DFT results

With DFT-PBE, we obtain for a sheet of GaSe (+1.6% biaxial strain in its plane) an electron affinity χ of 4.28 eV.

Calculations on Ru2PtNi (P3m1, trigonal) with optB88-vdW yield a mean magnitude of the group velocity on the Fermi surface of 3.064 10⁵ m/s.

Calculations on ordered Al0.5In0.5N (Pmma, orthorhombic) with rev-vdW-DF2 yield a lattice parameter along the a axis of 7.004 Å, a lattice constant b of 3.281 Å, a c of 5.907 Å, a mass per unit volume of 4.155 g/cc and an average nearest-neighbor distance ⟨dNN⟩ of 1.869 Å.

Calculations on zinc silicon nitride (R3m, rhombohedral) with PBE+D3(BJ) yield a lowest zone-center optical phonon frequency (negative if imaginary) of 162.7 cm^-1.

Calculations on AlCu (P-6m2, hexagonal) (uniaxial strain ∥ [1-100]: -1%) with EAM (force field) (remark: without LO-TO splitting) yield an ω_max(Γ) of 305 cm^-1.

With DFT (LDA), we obtain for Hf4Ti3N7 (C2/m, monoclinic) ([010] axis strained by +2%, remaining dimensions unchanged) an average DOS within approximately ±0.4 eV of the Fermi level of 0.389 states/eV per atom.

With DFT-PBE, we obtain for IrCu3Al8 (C222, orthorhombic) (under biaxial strain of -1.5% in the (010) plane) an average DOS within approximately ±0.4 eV of the Fermi level of 0.369 states/eV per atom and an average in-plane stress (tensile positive) of -3.396 GPa.

With HSE06@PBE, we obtain for GaAlNP (Pmc21, orthorhombic) (under biaxial strain of +1.5% in the (001) plane, other dimensions fixed) a calculated smallest direct gap of 1.047 eV.

With PBEsol+D3(BJ), we obtain for NaInH4 (R-3m, rhombohedral) a calculated electronic band gap of 0.00 eV.

With PET-OMat-S (machine-learned potential), we obtain for La2ScTi (Pmm2, orthorhombic) a formation energy from the elements of 0.31 eV atom⁻¹.

Calculations on β-germanium nitride with LAK yield a calculated electronic band gap of 2.71 eV.

With SevenNet-l3i5 (machine-learned potential), we obtain for GaBP2 (P-4m2, tetragonal) an elastic modulus C44 of 59.81 GPa, a Poisson's ratio (Hill) of 0.310, an estimated Vickers hardness (empirical correlation) of 8.414 GPa, a polycrystalline P-wave velocity of 7.228 km/s, a polycrystalline shear wave velocity of 3.795 km/s and a θD^el of 509.1 K.